Calculated properties

- HgCd3Se3Te (P3m1), on the lattice of HgZn3Se3Te: DFT-r2SCAN lowest zone-centre optic mode frequency (negative when imaginary) -27.41 cm^-1
- La4N2S3 (C2/c), -3% uniaxial strain along [010]: PET-MAD-S 1.6 (machine-learned potential) strain energy 7.009 meV/atom, stress along the uniaxial loading direction (positive for tension) -3.087 GPa